Q: What does r²SCAN give for Zr5Sn3N (P63/mcm)?
A: The ε″ (interband, 3 eV) is 15 and the ε″ (interband, 5 eV) is 11.